Calculated properties

[PBE] B2 MgAu (Pm-3m): density of states within about 0.2 eV of the Fermi level = 0.271 states/eV per atom, mean Fermi velocity = 13.05 10⁵ m/s
[r2SCAN] Fe₂PBr (R-3m) (remark: doubtful): density of states within about 0.2 eV of the Fermi level = 0.380 states/eV per atom, spin polarisation near the Fermi level = -13.35 %
[r2SCAN] Pd3Au2CuSn2 (Pmm2): density of states within about 0.2 eV of the Fermi level = 0.346 states/eV per atom
[r2SCAN] FeCoNi2 (Pmm2), -1% uniaxial strain along [001]: density of states within about 0.2 eV of the Fermi level = 0.891 states/eV per atom, mean Fermi velocity = 2.979 10⁵ m/s, spin polarisation near the Fermi level = -68.42 %, largest spin moment on one atom = 2.956 μB